Computed values

- cubic Cu6InO8 (Fm-3m): LDA (remark: doubtful: it includes the strain energy of another functional's geometry) formation energy -0.9 eV atom⁻¹